According to r²SCAN, a (0001)-oriented Mg3Au surface [P-3c1, no. 165] (outermost layer 3 Mg, subsurface Mg) has a work function of 3.4 eV.

According to r²SCAN, a (10-1)-oriented HfZr5N6 surface [C2/m, no. 12] (outermost layer HfZr5N6, subsurface HfZr5N6) has a work function of 2.1 eV.

At the r²SCAN level, a (101)-oriented Sc4Ni3Zn surface [P4/mmm, no. 123] (outermost layer 2 Sc, subsurface 2 Ni) shows a work function of 2.7 eV.

According to r²SCAN, a (001)-oriented AgCu3F9 surface [P21/m, no. 11] (outermost layer 2 F, subsurface Ag) has a work function of 7.6 eV.